Computed values

Q: What does rev-vdW-DF2 give for NEt3 adsorbed on bare Ru(0001) (coverage 0.99 per nm², intact)?
A: The shortest adsorbate–surface N–Ru distance is 2.41 Å.

Q: What does vdW-DF2 give for atomic N adsorbed on bare RuO2(110) (coverage 0.85 per nm²) (remark: at best metastable, as a reacted form is lower in r2SCAN+rVV10)?
A: The shortest adsorbate–surface N–Ru distance is 1.63 Å.

Q: What does rev-vdW-DF2 give for NMe3 adsorbed on bare RuAl(110) (coverage 1.00 per nm², intact)?
A: The shortest adsorbate–surface N–Ru distance is 2.35 Å.